Simulation summary

[r2SCAN+SOC] Sn₃Sc₅ (P6₃/mcm), Bi dopant on a Sn site (BiSn), 1 out of 12 (remark: doubtful: it includes the strain energy of another functional's geometry): substitution energy E_sub = 0.18 eV
[WC] W4Ni3 (P1), Mo substituting for W (site 2 of 4), 1 in 16 (remark: doubtful: it includes the strain energy of another functional's geometry): substitution energy E_sub = -0.18 eV
[hybrid DFT (HSE06)] Pd₄Zr₃ (R-3), In dopant on a Pd site (InPd) (site 2 of 3), 1 out of 16: substitution energy E_sub = 0.96 eV
[hybrid DFT (HSE06)] SnFeLaSrO₆ (Pc), Al dopant on a Sn site (AlSn), 1 out of 4 (remark: not the ground state): substitution energy E_sub = -1.38 eV
[DFT (r2SCAN)] D024 TiPt3 (P63/mmc), Si substituting for Pt (site 2 of 2), 1 in 24: substitution energy E_sub = 0.70 eV
[hybrid DFT (HSE06)] Ga₄In₄As₅Sb₃ (Amm2), Ge dopant on a Sb site (GeSb) (site 2 of 2), 1 out of 6: substitution energy E_sub = 0.88 eV
[rVV10] scandium(III) selenide (R-3m), As dopant on a Se site (AsSe) (6-fold site), 1 out of 21: substitution energy E_sub = 1.78 eV
[DFT-PBEsol] ScTe (P63/mmc), Zr substituting for Sc, 1 in 16: substitution energy E_sub = 0.90 eV
[PET-OMat-S+D3(BJ) (machine-learned potential)] TaLu₃O₇ (C222₁), Ti dopant on a Lu site (TiLu) (7-fold site), 1 out of 12: substitution energy E_sub = 2.30 eV
[DFT-PBEsol] ZnCdTe₂ (P1), Li dopant on a Zn site (LiZn) (site 1 of 3), 1 out of 6: substitution energy E_sub = -0.15 eV
[hybrid DFT (HSE06)] Sn₅AgSr₂ (I4mm), Ga dopant on a Sn site (GaSn) (8-fold site), 1 out of 20: substitution energy E_sub = 0.08 eV
[DFT (LDA)] Sn₂ZnMgAs₄ (I-4), Bi dopant on a Mg site (BiMg), 1 out of 5 (remark: doubtful: it includes the strain energy of another functional's geometry): substitution energy E_sub = 2.57 eV